First-principles data

[r2SCANh] lithium copper oxide (LiCuO) [I4/mmm, No. 139]: calculated Eg = 2.15 eV